Task: estimate the r2SCAN+U result for monoclinic Rb$_{2}$Cu$_{3}$CoF$_{12}$ (C2/m).
Answer: magnetic moment 0.11 μ_B/atom